First-principles data

With PBEsol on r2SCAN+rVV10 geometries, we obtain for an unsupported 6-cation-layer ZrO2 (101) slab cleaved from the tetragonal P42/nmc phase (indexed on a 3.6 × 3.6 × 5.2 Å cell, bare, doped with 1 N for O and 1 F for O per 45 Å² cell, dopants in the outermost cation layer) (remark: the same calculation in r2SCAN+rVV10 missed its lab check) a segregation energy from the film's middle (negative if favorable) of -0.910 eV per N.
With r2SCAN on r2SCAN+rVV10 geometries, we obtain for a free-standing (001) film of 6 cation layers cut from polar orthorhombic (Pca21) HfO2 (polar axis c, 1×2 cell, with 2 × (OH⁻ added on the positive face and H⁺ added on the negative face), doped with 2 N for O and 1 O vacancy per 52 Å² cell, dopants in the outermost cation layer at the polarization's negative face) (remark: the same calculation in r2SCAN+rVV10 missed its lab check; the doped film is only metastable with the dopants in the middle; includes a rearrangement of a face with the dopants in the middle) a segregation energy from the film's middle (negative if favorable) of -1.059 eV per N.